Computed values

- Ga2PbBr6 [R3]: rev-vdW-DF2 calculated band gap 2.28 eV
- PtNi3 [I4/mmm], (100) surface, 9.0 Å slab: SOGGA calculated band gap 0.00 eV
- CsRbHOCl [Cm], (010) surface, 10.8 Å slab: HSE06 calculated band gap 3.29 eV
- Pt3TaTeSe7 [Pm], sheet, 2 layers: r2SCAN+D3(BJ) calculated band gap 0.00 eV